r²SCAN run on monoclinic HfO2 (P21/c), interstitial Ni, charge 0, atom: O with 1 Ni at 1.87 Å and 3 Hf at 2.09 to 2.21 Å, 1.9 Å from the defect finished: Bader charge of O (ground state) = -1.26 e, change in the Bader charge of O (from the perfect crystal) = 0.04 e
r²SCAN run on ordered Hf0.5Zr0.5O2 (Pc), H at an interstitial site, polar orthorhombic phase, Hf and Zr in alternate (001) planes, charge +1, atom: O with 1 H at 0.98 Å, 2 Hf at 2.16 to 2.26 Å and 1 Zr at 2.35 Å, 1.0 Å from the defect finished: Bader charge of O (ground state) = -1.36 e, change in the Bader charge of O (from the perfect crystal) = -0.04 e
r²SCAN on r²SCAN+rVV10 geometries run on a-Al2O3 (7.2 OH/nm²), O atom (bonded to C, and to Al of the surface) of intact adsorbed MeCHO, areal coverage of 0.90 per square nanometer (remark: one small patch, and a learned potential made the glass; the surface is metastable, as it has a lower form; at best metastable, as a reacted form is lower; less sure, as electrons probably drifted into a level that the hole pulls down) finished: Bader charge of O (with the core hole, counting its charge) = -0.74 e, adsorbate's gain of Bader electrons with the core hole (which overstates the charge transfer) = 0.27
r²SCAN on r²SCAN+rVV10 geometries run on hydroxylated m-ZrO2(-111) slab with 4.5 bridge-bonded OH per nm² of surface, surface O atom (bonded to Zr, and to Zr of the adsorbate; accepting an H bond from O; 0.4 Å above the adsorbate-free surface's top heavy atom) beside the adsorbed product of the step O-H* + Zr(NMe2)4 → O-Zr(NMe2)3* + HNMe2, areal coverage of 0.75 per square nanometer (remark: the product may have lower forms) finished: Bader charge of O (ground state) = -1.24 e, Bader charge of O (with the core hole, counting its charge) = -0.77 e
r²SCAN run on α-quartz SiO2 (P3221), Mg on Si's site next to interstitial H, charge -1 finished: Bader charge of O (one atom 3.2 Å from the defect's centre) = -1.62 e, Bader charge of O (one atom 3.4 Å from the defect's centre) = -1.62 e, Bader charge of Si (one atom 3.5 Å from the defect's centre) = 3.21 e, Bader charge of O (mean over 2 atoms 3.5 Å from the defect's centre) = -1.62 e, Bader charge of Si (one atom 3.6 Å from the defect's centre) = 3.21 e, Bader charge of O (one atom 3.7 Å from the defect's centre) = -1.62 e
r²SCAN run on wurtzite ZnO, Li at the Zn position complexed with Sn at the Zn position, in the q = +1 charge state finished: Bader charge of O (one atom 1.4 Å from the defect's centre) = -1.29 e, Bader charge of O (one atom 1.5 Å from the defect's centre) = -1.31 e, Bader charge of O (mean over 2 atoms 2.8 Å from the defect's centre) = -1.28 e, Bader charge of Zn (mean over 2 atoms 2.9 Å from the defect's centre) = 1.27 e, Bader charge of O (mean over 2 atoms 3.0 Å from the defect's centre) = -1.30 e, Bader charge of O (one atom 3.4 Å from the defect's centre) = -1.28 e
r²SCAN on r²SCAN+rVV10 geometries run on p(2×2) asymmetric-dimer reconstruction of clean Si(100), O atom (bonded to H and C) of intact adsorbed HCOOH, areal coverage of 0.85 per square nanometer (remark: at best metastable, as a reacted form is lower) finished: Bader charge of O (ground state) = -1.20 e, Bader charge of O (with the core hole, counting its charge) = -0.73 e, adsorbate's gain of Bader electrons with the core hole (which overstates the charge transfer) = 0.37
r²SCAN run on InGaZnO4 (P2/m), Al at the Ga position complexed with Hf at the In position, row-ordered Ga/Zn, charge state +1, at the In site coordinated by 6 O (2.17–2.23 Å) finished: Bader charge of O (one atom 1.2 Å from the defect's centre) = -1.41 e, Bader charge of O (one atom 1.3 Å from the defect's centre) = -1.45 e, Bader charge of O (mean over 2 atoms 2.7 Å from the defect's centre) = -1.30 e, Bader charge of O (mean over 2 atoms 2.8 Å from the defect's centre) = -1.43 e, Bader charge of Zn (mean over 2 atoms 2.9 Å from the defect's centre) = 1.34 e, Bader charge of O (mean over 2 atoms 3.0 Å from the defect's centre) = -1.31 e
r²SCAN on r²SCAN+rVV10 geometries run on 0.25 ML O(hcp)/Ru(0001)-(2×2), O atom (bonded to 3 Ru of the surface) of reacted O3 (split into O (on Ru) and O2 (on Ru)), areal coverage of 0.99 per square nanometer (remark: other products may be lower) finished: Bader charge of O (ground state) = -0.79 e, Bader charge of O (with the core hole, counting its charge) = -0.62 e, adsorbate's gain of Bader electrons with the core hole (which overstates the charge transfer) = 0.83
r²SCAN run on bixbyite In2O3 (Ia-3), C on O's site next to Ge on In's site, charge +3, on the In site with 6 O at 2.13 to 2.23 Å finished: Bader charge of O (one atom 4.3 Å from the defect's centre) = -1.28 e